Calculated properties

Compound  System  Method  Remark  Distance from C to its nearest bonded H neighbour [Å]  C-H bond length (max) [Å]  d(C–N) [Å]  Δz above the uppermost heavy atom of the adsorbate-free surface [Å]
OH-terminated α-cristobalite SiO2(101) bearing 4.9 single Si–OH groups per square nanometer  C atom (in C12H31MoN4; bonded to 3 H and N; one of 4 alike) of the adsorbed product of the step O-H* + Mo(NtBu)2(NMe2)2 → O-Mo(NtBu)(NHtBu)(NMe2)2*, coverage 0.61 per nm²  r2SCAN+rVV10  the product may have lower forms  1.09  1.10  1.45  1.1